First-principles data

LDA gives Ni2YP2 (Fddd) (using the YNi2B2 cell parameters) a density of states within about 0.2 eV of the Fermi level of 0.385 states/eV per atom.